## monoclinic HfO2 (#14), defect pair of a missing O atom and a Mg atom occupying a Hf lattice site, charge +1, spin 1/2, on the O site with 3 Hf at a mean 2.08 Å, about C1 symmetry, nucleus: Hf with 7 O at 2.08 to 2.29 Å, 3.88 Å from the atom with the most spin
DD-PBE0 on HSE06 geometries results
remark: this charge is never the stable one; the isotropic part lacks core polarization
isotropic ¹⁷⁷Hf hyperfine coupling a: -2.23 MHz
axial ¹⁷⁷Hf hyperfine coupling b (A∥ = a + 2b): -0.06 MHz